formula	symmetry	case	method	remark	result
Ti3InC	Cmmm	-	r2SCAN	-	room-temperature resistivity 54.8 μΩ cm
TiAl3-type NbGa3	-	+1.6% [001] uniaxial strain	r2SCAN	doubtful	ab-plane electron-phonon resistivity at 300 K 25.78 μΩ cm; ρph(300 K) along c 25.84 μΩ cm; dimensionless electron–phonon coupling λel-ph 0.113; mean free path of electrons at 300 K 27.31 nm
Ti3S2Se3Te	P3m1	-	r²SCAN+rVV10	-	lowest Γ-point phonon frequency excluding acoustic modes (imaginary reported as negative) 23.84 1/cm
InAl2GaSb4	I-4	-	PBEsol	-	compression modulus 50 GPa
RbKNa2Se2	P4mm	-	r2SCAN	-	formation energy -1.30 eV/atom
AuBiS2	R-3m	biaxial ε∥ = +1.5%, (0001) plane	r2SCAN	-	lowest Γ-point phonon frequency excluding acoustic modes (imaginary reported as negative) 38.58 1/cm; orientationally averaged electronic relative permittivity εr,∞ 8.625; static refractive index n(0) averaged over directions 2.937
Mn2IrB2	Cmmm	-	PBEsol	-	total magnetic moment per atom 0.72 μB/atom
NbSiSb	P4/nmm	-	HSE06	-	average DOS within approximately ±0.2 eV of the Fermi level 0.131 states/eV per atom